An O atom (neighbours Ga at 1.88 Å (which has 4 O), In at 2.18 Å (6 O), In at 2.26 Å (5 O), In at 2.29 Å (5 O); 2.72 Å from the defect) at an O vacancy (charge 0; the missing O was bonded to 2 In and 2 Zn; nearest metals Zn at 1.5 Å, Zn at 1.9 Å, In at 1.9 Å, In at 2.4 Å and Ga at 3.5 Å) in amorphous InGaZnO4 (cooled at 270 K/ps) (1 eV broadening, energy scale calibrated to ZnO's measured peak) was studied in r2SCAN with half a core hole (remark: not checked against measurements; a learned potential made the glass), where its cross section at the 1st of 2 maxima in the O K-edge NEXAFS spectrum equals 0.92 Mb and its σ_abs at O K-edge peak 2 of 2 equals 1.35 Mb.